| Formula | Case | Theory | Remark | Defect-induced shift in the O 1s binding energy of the same atom [eV] | Initial-state component of the O 1s CLS vs. the same atom in the defect-free cell [eV] | Final-state contribution to the O 1s core-level shift relative to the same atom without the defect [eV] |
|---|---|---|---|---|---|---|
| TiN(111)/orthorhombic Hf$_{0.5}$Zr$_{0.5}$O$_{2}$/TiN(111) stack with 5.6 additional O atoms per nm² | O atom (bonded to 2 Hf at 2.11 to 2.33 Å, 1 Zr at 2.21 Å and 1 La at 2.36 Å; bonded to the added La; 4.1 Å into the orthorhombic Hf0.5Zr0.5O2 from the electrode's outer plane that the polarization points away from) at La on Zr's site (2.9 Å into the orthorhombic Hf0.5Zr0.5O2 from the electrode's outer plane that the polarization points away from) in a stack | PBEsol ΔSCF on r2SCAN geometries | atoms' shifts narrowly missed their lab check; one small model of the interface; the oxide has a head-to-head domain wall | -0.33 | -0.38 | 0.05 |